DFT results

YHfIr$_2$ (P4/mmm, #123) was studied in rev-vdW-DF2, where its volume equals 18.6 Å³ per atom.

MgZnLa$_2$In$_2$ (Cmcm, #63) was studied in PET-OMat-S (machine-learned potential), where its volume equals 28.0 Å³ per atom.

Within r2SCAN+SOC, Ti$_4$W$_5$ (P$\bar{3}$m1, #164) ((10$\bar{1}$0) plane strained biaxially by +2%) is found to have a volume of 16.3 Å³ per atom.

Within DFT (PBEsol), ZrPdCuIn (P$\bar{4}$3m, #215) is found to have a volume of 16.7 Å³ per atom.

Within MACE-MPA-0+D3(BJ) (machine-learned potential), ordered GaAs$_{0.875}$Sb$_{0.125}$ (R3, #146) is found to have a volume of 21.7 Å³ per atom.

Within DFT (r2SCAN), Ag$_3$PSe$_4$ (Pmn2$_1$, #31) ((001) plane strained biaxially by +3%) is found to have a volume of 25.2 Å³ per atom.

Within hybrid DFT (HSE06), HgCd3SeTe3 (Cm) is found to have a volume of 33.8 Å³ per atom.

MgSiAsP (P1, #1) (P1 site ordering, fraction of unlike pairs = 58%) was studied in hybrid DFT (HSE06), where its volume equals 22.0 Å³ per atom.

SrPtF$_6$ (Fm$\bar{3}$m, #225) was studied in DFT (PBEsol), where its volume equals 20.0 Å³ per atom.

Within DFT (PBEsol), Sn$_2$ZnBi$_2$ (I4/mmm, #139) is found to have a volume of 28.4 Å³ per atom.

Within PET-OMat-S (machine-learned potential), MnCoC$_2$ (Pm, #6) is found to have a volume of 8.3 Å³ per atom.

Ag$_3$CuAl$_6$ (P3m1, #156) was studied in DFT (r2SCAN), where its volume equals 16.8 Å³ per atom.

Ni$_2$GaS$_4$ (Fd$\bar{3}$m, #227) was studied in MACE-MPA-0 (machine-learned potential), where its volume equals 17.0 Å³ per atom.

MnFe$_3$Pt$_3$Ni (Pmm2, #25) was studied in DFT (PBEsol), where its volume equals 13.0 Å³ per atom.

Within PET-MAD-S 1.6+D3(BJ) (machine-learned potential), Sn6GeSi5 (P3m1) (+0.75% biaxial strain in the (11-20) plane) is found to have a volume of 27.6 Å³ per atom.

Within PET-OMat-S (machine-learned potential), Ni3Pt4Cu (P4/mmm) (+2% uniaxial strain along [001]) is found to have a volume of 13.5 Å³ per atom.